First-principles data

Task: estimate the rev-vdW-DF2 with HSE06 band edges result for Cl_{i} in alpha-beryllium oxide (using elemental reference phases for the atomic chemical potentials) (remark: a lower state may be missing; the guest may have taken a host atom's site; not checked against measurements).
Answer: E_form (EF at midgap) 9.76 eV and thermodynamically stable charge state at EF = E_VBM + Eg/2 1 e

Q: What does r2SCAN with HSE06 band edges give for Ni_{i} in zinc-blende Ge0.5Si0.5 in F-43m (under the most favourable growth conditions for the dopant, Δμ_Ni = -1.05 eV relative to the elemental phase) (remark: a lower state may be missing; the defect may not keep this charge in a larger cell; not checked against measurements)?
A: The defect formation energy of the +2 charge state for EF at the valence band edge is 2.47 eV, the defect formation energy of the +1 charge state for EF at the valence band edge is 2.25 eV and the defect formation energy of the -1 charge state for EF at the valence band edge is 3.62 eV.